{"compound": "Mn3ZnO7(01-15) surface", "space_group": "R-3", "system": "O-terminated, with O, Zn, O (out of MnO2), MnO (out of MnO2), Mn, O and MnO beneath, from the bulk band edges", "method": "hybrid DFT (HSE06)", "EA [eV]": 5.3}
{"compound": "MnFeB2O6(11-1) surface", "space_group": "P-1", "system": "terminated by 2 O, with MnFeB2O2 beneath, from the bulk band edges", "method": "hybrid DFT (HSE06)", "E_vac − E_VBM [eV]": 7.7}
{"compound": "Ca2SrBaTe4(31-1) surface", "space_group": "P2/m", "system": "terminated by SrCaTe2 (out of Ca2SrBaTe4), with Ca2SrBaTe4 beneath, from the bulk band edges", "method": "hybrid DFT (HSE06)", "EA [eV]": 2.7}
{"compound": "Ti2CuS4(10-11) surface", "space_group": "R-3m", "system": "terminated by 2 S, with Ti beneath", "method": "DFT (r2SCAN)", "work function Φ [eV]": 4.3}